At the r2SCAN on r2SCAN+rVV10 geometries level, a surface As atom (bonded to 2 Ga, and to O of the adsorbate; 1.2 Å above the adsorbate-free surface's top heavy atom) beside intact adsorbed O2 on bare, unpassivated (110) GaAs (areal coverage of 0.74 per square nanometer) (remark: a bond of the surface opens) shows a ground-state Bader charge of As of 0.19 e and a Bader atomic charge q(As) in the core-hole final state, hole charge counted of 0.17 e.